DFT results

SiO2(101) (α-cristobalite, 4.9 single silanols/nm²), band of the rock of CH2 bonded to C and N (mixed with the rock of CH3 bonded to C; the 3rd highest in wavenumber of 3 such; 3 modes per cell) at the reacting site after the step O-H* + Hf(NEt2)4 → O-Hf(NEt2)3* + HNEt2, 1.6 nm² cell by PBEsol (remark: not checked against measurements; the product may have lower forms) → infrared intensity (per cell, field normal to the surface) 3.5 km/mol